Computed values

At the r2SCAN with HSE06's shift level, amorphous Si79B13Mg8 oxynitride with 59% N (remark: a learned potential made the glass) shows a refractive index at 633 nm of 1.809. According to r2SCAN with HSE06's shift, a-In17.4Sn11Ga9.5O62.2 (remark: a learned potential made the glass) has a refractive index at 633 nm of 2.059. According to r2SCAN with HSE06's shift, a-Zn24.4Ga12.6Zr6.5O56.4 (remark: a learned potential made the glass) has a refractive index at 633 nm of 2.007. According to r2SCAN with HSE06's shift, amorphous Si66H34 at 2.218 g/cm³ (remark: a learned potential made the glass; this method failed a lab check: refractive index) has a refractive index at 633 nm of 3.688. According to r2SCAN with HSE06's shift, a-SiC:H (22 at.% Si, 40 at.% C and 38 at.% H, 1.772 g/cc) (remark: a learned potential made the glass; this method failed a lab check: refractive index) has a refractive index at 633 nm of 2.047. According to r2SCAN with HSE06's shift, a-Zn23.2Sn12.6Ga6.3O57.9 (remark: a learned potential made the glass) has a refractive index at 633 nm of 2.043. According to r2SCAN with HSE06's shift, a-IGO (In:Ga = 69:31) (remark: a learned potential made the glass) has a refractive index at 633 nm of 2.068. At the r2SCAN with HSE06's shift level, a-Sn18.9In11Mg7.9O62.2 (remark: a learned potential made the glass) shows a refractive index at 633 nm of 2.028.